First-principles data

1. tetragonal Ag3PSe4 in I-42m, no. 121: PET-OMAD-S (machine-learned potential) bulk modulus 56 GPa
2. tetragonal VPd2Zn in P4/mmm, no. 123, (110) facet, 3.9 Å thick layer: SevenNet-l3i5 (machine-learned potential) surface energy 1.3 J/m²
3. Cd4S3Te in Cm, (010) surface, 4.2 Å film: r2SCAN+rVV10 electron affinity 3.5 eV
4. tetragonal Hf2GeAs3 in P-4m2, no. 115, V_Hf×, 24 atoms/cell: r²SCAN mean outward shift of the defect site's first shell of neighbours -0.009 Å, largest shift of a host atom 0.172 Å
5. Mg2MnNi3 in P63/mmc: PBEsol+DMFT largest lasting moment of a d shell in the paramagnet 3.232 μB, largest instantaneous moment of a d shell 3.426 μB
6. orthorhombic VCu3O6 in Cmc21, no. 36: HSE net magnetic moment 0.2 μB per atom
7. cubic Ta3V in Fm-3m, no. 225, (110) facet, 9.1 Å thick layer: MACE-MPA-0 (machine-learned potential) surface energy 2.2 J/m²
8. rhombohedral Sc4RhPdGa2 in R-3m, no. 166, V_Rh×, 32 atoms/cell: r²SCAN (remark: doubtful: the cell's symmetry or starting geometry may have kept it from a lower structure) mean outward shift of the defect site's first shell of neighbours -0.014 Å, largest shift of a host atom 0.034 Å
9. cubic TaCo2 in Fd-3m, no. 227: MGGAC largest spin moment on one atom 1.461 μB
10. cubic thorium monoselenide (ThSe) in Pm-3m, no. 221, (110) facet, 10.2 Å thick layer: r2SCAN+SOC density of states within about 0.2 eV of the Fermi level 1.064 states/eV per atom
11. hexagonal PuFe3B2 in P6/mmm, no. 191, La_Pu, x_La = 25%: r²SCAN (remark: doubtful: the cells may be in different spin or electronic states, so their differences needn't come from the stated change) density of states within about 0.4 eV of the Fermi level 1.016 states/eV per atom, spin polarisation near the Fermi level 28.95 %, net spin moment of the cell 19 μB, largest spin moment on one atom 5.056 μB
12. tetragonal HfNbNi2Si4 in P4mm, no. 99: GGA-PBEsol lattice constant a 3.590 Å, lattice constant c 8.697 Å, density 7.422 g/cm³, mean distance to the nearest neighbour 2.449 Å, mean distance from Hf to its 12 nearest neighbours 2.808 Å